{"compound": "CoPt6In", "space_group": "P4/mmm", "method": "r2SCAN meta-GGA", "remark": "not the ground state", "density of states within about 0.2 eV of the Fermi level [states/eV per atom]": 0.767, "spin polarisation near the Fermi level [%]": 4.49, "largest spin moment on one atom [μB]": 2.356}
{"compound": "NbMoCo6", "space_group": "P4/mmm", "method": "OFR2", "density of states within about 0.2 eV of the Fermi level [states/eV per atom]": 0.963, "spin polarisation near the Fermi level [%]": -26.94, "largest spin moment on one atom [μB]": 1.243}
{"compound": "Au2AgSb", "space_group": "P4/mmm", "system": "constrained to the Pd2AgSb lattice", "method": "HSE06 hybrid DFT", "density of states within about 0.2 eV of the Fermi level [states/eV per atom]": 0.224, "mean Fermi velocity [10⁵ m/s]": 12.50, "elastic constant C11 [GPa]": 237.3, "elastic constant C12 [GPa]": 141.1, "elastic constant C13 [GPa]": 209.7, "elastic constant C33 [GPa]": 206.0}
{"compound": "Cu2Ag3Sn", "space_group": "Cmmm", "method": "r2SCAN meta-GGA", "density of states within about 0.2 eV of the Fermi level [states/eV per atom]": 0.277}
{"compound": "ordered LaTiHf0.5Zr0.5Pt2", "space_group": "C222", "system": "constrained to the La2Sc2HfZrPt4 lattice", "method": "DFT (PBEsol)", "density of states within about 0.2 eV of the Fermi level [states/eV per atom]": 0.820, "shear modulus (Hill average) [GPa]": 36.27, "Young's modulus (Hill average) [GPa]": 97.57, "Poisson's ratio (Hill average)": 0.345, "longitudinal speed of sound in a polycrystal [km/s]": 3.810, "transverse speed of sound in a polycrystal [km/s]": 1.854}
{"compound": "Ba3Au4In2", "space_group": "C2/m", "system": "-2.4% [010] uniaxial strain, lateral dimensions fixed", "method": "r2SCAN meta-GGA", "density of states within about 0.2 eV of the Fermi level [states/eV per atom]": 0.610, "uniaxial stress, positive in tension [GPa]": -1.519}
{"compound": "Sr2PtAl", "space_group": "R3m", "method": "HSE06 hybrid DFT", "density of states within about 0.2 eV of the Fermi level [states/eV per atom]": 0.717, "mean Fermi velocity [10⁵ m/s]": 4.547}
{"compound": "ordered Ta0.5Nb0.5Ir3", "space_group": "P-6m2", "system": "+3% biaxial strain parallel to (0001)", "method": "vdW-DF-C09", "density of states within about 0.2 eV of the Fermi level [states/eV per atom]": 0.420}